formula, symmetry, case, functional, result
Rb3FeO3, C2/m, -, DD-r²SCANH, calculated largest spacing between adjacent energy levels near the Fermi level 4.772 eV; calculated energy gap between occupied and unoccupied states 4.772 eV; maximum local spin moment 3.959 μB
zircon-type ZrSiO₄, -, "As atom occupying an O lattice site, 1 in every 32 substituted", r2SCAN, energy of substitution 9.36 eV